melt-quenched amorphous InGaZnO$_4$ (quench rate 270 K/ps), O atom (bonded to 1 In and 2 Ga at 1.86 to 2.14 Å), defect-free, quenched sample 6 / r²SCAN (remark: such values missed their lab check; a learned potential made the glass) / electric quadrupole coupling constant C_Q of the O-17 nucleus 4.72 MHz / EFG asymmetry parameter η 0.54